According to r2SCAN+rVV10, substitutional In on the N site (In_N) in freestanding monolayer h-BN (remark: a further charge may be stable) has a stable charge state at midgap Fermi level of 0.00 e.
At the rev-vdW-DF2 level, Cl on Se's site in free-standing monolayer WSe2 (2H) under 4% biaxial tension shows a stable charge state at midgap Fermi level of 1 e.
According to DFT-HSE06, intralayer Mo_i in freestanding 1L-MoS₂ (2H, biaxial strain ε = +4%) has a stable charge state at midgap Fermi level of 0.00 e, a highest accessible stable charge state q of 1 e and a minimum stable charge state of 0.00 e.